PBEsol gives Hg<sub>4</sub>Se<sub>3</sub>Te in R3m, No. 160 (ε<sub>biax</sub> = -1% in the (0001) plane) a volume of 30.1 Å³ per atom.